DFT results

Crystal & Method & Energy relative to the starting structure [eV] \\
\hline
defect in Si with 1 extra C and 2 extra Si (q = +2, structure 207982) & PBEsol & 0.21 \\
HfO2: monoclinic HfO2 with 1 N and 1 Si added, and 1 O removed, in charge state +2, structure f8df16 & DFT-r2SCAN & -0.27 \\